optB86b-vdW gives monolayer PtS2 on a polar monolayer of α-In2Se3 (2×2 on √3×√3 cells, rotated by 30°, the polar layer strained to fit, as the polar layer's dipole switches from away from PtS2 to toward it) (remark: not checked against measurements; sensitive to the choice of valence shells) an energy difference per unit area (final minus initial) of 0.83 meV Å⁻².